First-principles data

compound, space group, theory, volume [Å³ per atom]
In2Mg4Sr3, C2/m, r²SCAN, 31.3
LaSe2Y, P4/mmm, r²SCAN+rVV10, 26.0
Ag2Pd4Sr, I4/mmm, r²SCAN, 18.3
RbHgGeSe3, C2/m, r²SCAN+rVV10, 30.0
Cl2F2FeRb2, C2/m, r²SCAN+U, 23.0
AgRhF5, C2/c, r²SCAN, 14.4
BaDyNbO6Sr, P-1, r²SCAN, 14.6
ordered K1.5Na0.5PuO3, C2/m, r²SCAN, 16.4
AuMg3Pd4, Pmmm, r²SCAN, 15.8
Mn2O6SnTi, R3, r²SCAN+U, 11.2
C15H14F2O3S, P-1, r²SCAN+rVV10, 9.1
CaCuSbTe3, P21/m, r²SCAN+rVV10, 28.9
Au5CuSi, P4/mmm, r²SCAN, 16.8
Au2Ba6RhZn, R3, r²SCAN, 41.3
In2La2PdRh3, P3m1, r²SCAN, 21.3
Ni3Cu2, R-3m, r²SCAN, 10.8
Ca5LaGa6, Cmmm, r²SCAN, 24.8
EuO8Re2, P-3m1, r²SCAN+rVV10, 15.9
NiO9Os2Sr3, P-3m1, r²SCAN+U, 12.3
CeCuF8Na2, P-1, r²SCAN, 13.4
GaPt4Sb, P4/mmm, r²SCAN, 17.9
Li10O10PbSi2, C2/m, r²SCAN, 9.8
CsO5PuSr2, Immm, r²SCAN+U, 18.2
AmF6NaRb2, I4/m, r²SCAN, 18.1
C9H13ClN2O6, P21, r²SCAN+rVV10, 9.5
AlTiN2, P4/mmm, r²SCAN, 9.0
La2IrGa7, P-4m2, r²SCAN, 19.7
Al2Ir2PdZnZr3, Amm2, r²SCAN, 17.3
Ba2Cu2La2O11Ti2, P4/mmm, r²SCAN+U, 12.9
Y2NbPt9, P4/mmm, r²SCAN, 16.7
Ba3N8PuRe2, P-3m1, r²SCAN, 17.8
AuCu3S2, P1, r²SCAN, 17.5